DFT results

Task: estimate the DFT-r2SCAN result for Ba1 Ge2 Rh2 (I4/mmm, no. 139).
Answer: shear modulus 43 GPa and Young's modulus 108 GPa

Task: estimate the r2SCAN+rVV10 result for the (20-1) facet of Li1 O8 V3 Zn2 (C2/m, no. 12).
Answer: semilocal electron affinity 3.22 eV and semilocal ionisation energy 3.81 eV

Q: What does DFT-PBEsol give for Al2 Ge1 Zr1 (I4/mmm, no. 139)?
A: The energy of formation is -0.51 eV per atom.

Task: estimate the r2SCANh result for O8 Se7 Te1 Zr8 (R3, no. 146).
Answer: volume 16.8 Å³ per atom

Q: What does DFT-r2SCAN give for spinel CdAl2S4?
A: The energy of formation is -1.15 eV per atom.

Q: What does r2SCAN+rVV10 give for Y2Ag2Zn (Immm) (remark: the magnetic order is undecided)?
A: The largest atomic moment is 0.09 μB, the magnetisation is 0.05 T and the size of the spin polarisation at Fermi level is 20 %.

Q: What does r2SCAN+D4 give for As1 Sb2 Se1 (Cm, no. 8)?
A: The share of the equilibrium shape on its main form of face is 23 % and the sphericity of the equilibrium shape is 0.90.

Q: What does DFT-r2SCAN give for Mn4FeGa (Cm)?
A: The largest atomic moment is 3.56 μB, the magnetisation is 0.00 T, the size of the spin polarisation at Fermi level is 0.00 % and the lead of parallel spins over the best other order is -84 meV per magnetic atom.

Task: estimate the the study of a defect (r2SCAN+rVV10, against HSE06's band edges) result for a Fe_Si center in CdI2-type SiS2.
Answer: defect's formation energy in mid-gap, under the growth that favours it 0.48 eV

Task: estimate the r2SCAN+rVV10 result for Ge1 La5 Te4 (I4/m, no. 87).
Answer: shear modulus 31 GPa and Young's modulus 79 GPa

Q: What does DFT-r2SCAN give for the (10-11) facet of Co1 Zr3 (P-3m1, no. 164)?
A: The work function is 3.67 eV.

Q: What does r2SCAN+rVV10 give for the (201) facet of Cu1 O1 Zr6 (P-1, no. 2) (remark: perhaps lowered by a distortion)?
A: The surface energy is 1.87 J/m².

Measurements on Zr2InC (P63/mmc) find a density of 7.1 g/cm³ (theoretical density from lattice parameters).
Task: estimate the DFT-r2SCAN result for Zr2InC MAX phase (nonmagnetic calculation).
Answer: density 6.98 g/cm³, cohesive energy 6.18 eV/atom and states at Fermi level 0.256 per eV per atom

Q: What does r2SCAN+rVV10 give for the (10-11) facet of Ge2 Ir3 La1 (P6/mmm, no. 191)?
A: The work function is 4.42 eV.

Q: What does HSEsol give for Ga1 Ge1 O3 (P-31m, no. 162)?
A: The energy of formation is -1.79 eV per atom.

Task: estimate the DFT-r2SCAN result for ordered CuIn0.5Al0.5Te1.875S0.125 (P1, no. 1).
Answer: density 5.56 g/cm³, energy above competing phases 22 meV/atom and cohesive energy 3.29 eV/atom